At the DFT-r2SCAN level, Cd₅MgSTe₅ (#156) shows a formation energy of -0.66 eV/atom. At the DFT-HSE06 level, Sn2GaO (R3m) shows a formation energy of -0.27 eV/atom.